## Sc4PS4 [I4/m]
LDA results
N(E) within ~0.2 eV of EF: 0.286 states/eV per atom